According to r2SCAN+rVV10, the reaction Si-Si + CH3OH → Si-OCH3 + H-Si of one molecule with one Si-Si bond in a-SiC:H (42 at.% H, Si40C44H60) (at one 2.4 Å bond picked for a low transition state and for a low product, with the attacked Si bonded to 3 C and 1 Si, and the leaving Si to 3 C and 1 Si at angles of 96°, 101° and 118° to the bond, at the transition state) (remark: the glass is a bond-switching model) has a Bader charge of the attacked Si of 2.64 e, a Bader charge of the leaving Si of 2.25 e, a Bader charge of the molecule's O of -1.23 e and a Bader charge of the transferred H of -0.16 e.

According to r2SCAN+rVV10, the reaction Si-N + CH3OH → Si-OCH3 + H-N of one molecule with one Si-N bond in amorphous SiBCN containing 8 atomic percent hydrogen (modeled as Si28B24N54C8H10) (reactant complex, one representative bond of original length 1.78 Å between the attacked Si (bound to 4 N) and the leaving N (bound to 3 Si, at 111° and 122° to the bond)) (remark: the glass is a bond-switching model) has a Bader charge of the attacked Si of 3.09 e, a Bader charge of the leaving N of -2.31 e, a Bader charge of the molecule's O of -1.34 e and a Bader charge of the transferred H of 0.66 e.

According to r2SCAN+rVV10, the reaction Si-O + H2S → Si-SH + H-O of one molecule with one Si-O bond in Si2N2O in the amorphous state (molecule-free structure, typical 1.61 Å bond, attacked Si 1×O + 3×N, leaving O 2×Si at 163° to the bond) (remark: a learned potential made the glass) has a Bader charge of the attacked Si of 3.12 e and a Bader charge of the leaving O of -1.64 e.

At the r2SCAN+rVV10 level, the reaction Si-O + NH3 → Si-NH2 + H-O of one molecule with one Si-O bond in amorphous CaMgSi2O6 (at one 1.65 Å bond picked for a low product, with the attacked Si bonded to 4 O, and the leaving O to 1 Si and 2 Mg at angles of 113° and 125° to the bond, before the molecule comes) (remark: a learned potential made the glass) shows a Bader charge of the attacked Si of 3.22 e and a Bader charge of the leaving O of -1.64 e.

According to r2SCAN+rVV10, the reaction Si-OH + CH3OH → Si-OCH3 + H2O of one molecule with one Si-OH bond in a-SiO2 with OH:Si = 1:6 (Si36O75H6 cell) (at one 1.61 Å bond picked as typical, with the attacked Si bonded to 4 O, and the leaving O to 1 H and 1 Si at an angle of 122° to the bond, before the molecule comes) (remark: the glass is a bond-switching model) has a Bader charge of the attacked Si of 3.26 e and a Bader charge of the leaving O of -1.46 e.

At the r2SCAN+rVV10 level, the reaction Si-O + CH3OH → Si-OCH3 + H-O of one molecule with one Si-O bond in H-free a-SiO_xC_y with 9 at.% C (cell composition Si42C10O64) (single representative site in the absence of the molecule, bond length 1.63 Å, bond angle 134° at O, nearest neighbors 4 O for the attacked Si and 2 Si for the leaving O) (remark: the glass is a bond-switching model) shows a Bader charge of the attacked Si of 3.26 e and a Bader charge of the leaving O of -1.63 e.

At the r2SCAN+rVV10 level, the reaction Si-N + HBr → Si-Br + H-N of one molecule with one Si-N bond in Hf2Si2O5N2 in the amorphous state (at one 1.69 Å bond picked for a low transition state, with the attacked Si bonded to 3 O and 1 N, and the leaving N to 1 Si and 3 Hf at angles of 95°, 97° and 138° to the bond, in the product) (remark: a learned potential made the glass; the molecule splits at another bond first; the attacked bond doesn't fully break) shows a Bader charge of the attacked Si of 3.12 e, a Bader charge of the leaving N of -1.82 e, a Bader charge of the molecule's Br of -0.69 e and a Bader charge of the transferred H of 0.43 e.

At the r2SCAN+rVV10 level, the reaction Si-O + H2 → Si-H + H-O of one molecule with one Si-O bond in SiO2 (amorphous, low density) (in the cleavage product of an individual 1.62 Å Si–O bond chosen for a low-lying transition state, target Si bearing 4 O, departing O shared by 2 Si, bridging angle 129°) (remark: the glass is a bond-switching model) shows a Bader charge of the attacked Si of 3.13 e, a Bader charge of the leaving O of -1.47 e, a Bader charge of the molecule's attacking H of -0.65 e and a Bader charge of the transferred H of 0.65 e.

At the r2SCAN+rVV10 level, the reaction Si-Si + CH3OH → Si-OCH3 + H-Si of one molecule with one Si-Si bond in a-Si:H with C_H = 10 at.% (simulation cell: H12Si108) (at one 2.29 Å bond picked as typical, with the attacked Si bonded to 2 H and 2 Si, and the leaving Si to 4 Si at angles of 101°, 103° and 132° to the bond, in the product) (remark: a learned potential made the glass; other bonds change too; the attacked bond doesn't fully break) shows a Bader charge of the attacked Si of 2.13 e, a Bader charge of the leaving Si of 0.25 e, a Bader charge of the molecule's O of -1.39 e and a Bader charge of the transferred H of -0.76 e.

According to r2SCAN+rVV10, the reaction Si-O + H2S → Si-SH + H-O of one molecule with one Si-O bond in fluorinated silicate glass (SiOF) containing 7 at.% F (Si36F8O68 cell) (at one 1.62 Å bond picked for a low transition state, with the attacked Si bonded to 1 F and 3 O, and the leaving O to 2 Si at an angle of 122° to the bond, before the molecule comes) (remark: the glass is a bond-switching model) has a Bader charge of the attacked Si of 3.27 e and a Bader charge of the leaving O of -1.62 e.

At the r2SCAN+rVV10 level, the reaction Si-O + HF → Si-F + H-O of one molecule with one Si-O bond in La2Si2O7 in the amorphous state (reactant geometry with the molecule by one typical bond, r(Si–O) = 1.66 Å, θ(Si–O–Si) = 118°, CN(attacked Si) = 4 O, CN(leaving O) = 2 Si) (remark: a learned potential made the glass; other bonds change too) shows a Bader charge of the attacked Si of 3.22 e, a Bader charge of the leaving O of -1.63 e, a Bader charge of the molecule's F of -0.81 e and a Bader charge of the transferred H of 0.74 e.

According to r2SCAN+rVV10, the reaction Si-O + H2S → Si-SH + H-O of one molecule with one Si-O bond in amorphous SiOCN containing 11 atomic percent hydrogen (modeled as Si40O40N18C10H14) (at one 1.68 Å bond picked for a low product, with the attacked Si bonded to 2 O, 1 N and 1 C, and the leaving O to 2 Si at an angle of 153° to the bond, at the transition state) (remark: the glass is a bond-switching model) has a Bader charge of the attacked Si of 2.80 e, a Bader charge of the leaving O of -1.51 e, a Bader charge of the molecule's S of -0.47 e and a Bader charge of the transferred H of 0.56 e.